Computed values

We ran HSE06 ΔSCF on r2SCAN+rVV10 geometries on a Hf atom (in C6H18HfN3; bonded to 3 N, and to 3 O of the surface) of the adsorbed product of the step Hf(NMe2)4 → Hf(NMe2)3* + NMe2* on clean m-HfO2(-111) (surface concentration Γ = 0.76 nm⁻²) (remark: not checked against measurements; the product may have lower forms; less sure for a transition metal in a compound) and found that its core-level Hf 4f7/2 binding-energy shift (relative to Hf bonded to 4 N in gaseous Hf(NMe2)4) is 0.94 eV.